{"formula": "rhombohedral Ni3ZnGa3Ge", "sg": "R-3m, No. 166", "xc": "OFR2", "magnetic moment [μ_B/atom]": 0.00}
{"formula": "orthorhombic La2CoNi", "sg": "Amm2, No. 38", "xc": "r²SCAN", "volumetric mass density [g/cc]": 6.81, "energy above the convex hull of competing phases [meV/atom]": 89, "crystal binding energy relative to isolated atoms [eV/atom]": 4.39, "D(E_F) [per eV per atom]": 0.66}